DFT results

When Sr2CuNpO6 in C2/m is calculated with r2SCAN+U, the ΔH$_f$ is -2.83 eV atom⁻¹. When FeNi in #164 is calculated with r²SCAN, the ΔH$_f$ is 0.02 eV atom⁻¹. We ran r2SCAN+rVV10 on C$_{16}$H$_{11}$N$_3$ in #2 and found that its ΔH$_f$ is 0.05 eV atom⁻¹. We ran r2SCAN+rVV10 on Cs$_3$AuIBr in #11 and found that its ΔH$_f$ is -1.30 eV atom⁻¹. We ran r2SCAN+rVV10 on Zr4PTe4 in C2/m and found that its ΔH$_f$ is -1.24 eV atom⁻¹. When Na8Sb2Se in Immm is calculated with r2SCAN+rVV10, the ΔH$_f$ is -0.72 eV atom⁻¹. We ran r2SCAN+rVV10 on RbLiPbI$_4$ in #11 and found that its ΔH$_f$ is -1.17 eV atom⁻¹. We ran r²SCAN on Mg$_6$Ir$_2$Pd in #164 and found that its ΔH$_f$ is -0.42 eV atom⁻¹. When Ac$_2$FeSbO$_7$ in #74 is calculated with r2SCAN+U, the ΔH$_f$ is -2.67 eV atom⁻¹. When LaAc$_2$ThBi$_4$ in #10 is calculated with r2SCAN+rVV10, the ΔH$_f$ is -1.17 eV atom⁻¹. We ran r²SCAN on LaHfGa in #129 and found that its ΔH$_f$ is -0.40 eV atom⁻¹. When MoNi14Pt in Amm2 is calculated with r²SCAN, the ΔH$_f$ is 0.03 eV atom⁻¹.